Calculations on Sc11Nb3O24 (No. 1) with r²SCAN (remark: signs depend on the cell's orientation) yield a piezoelectric constant e31 of -0.01 C/m², a piezoelectric constant e32 of -0.48 C/m², a piezoelectric constant e33 of -0.29 C/m², a piezoelectric constant e34 of 0.42 C/m², a piezoelectric constant e35 of 0.40 C/m² and a piezoelectric constant e36 of -0.19 C/m².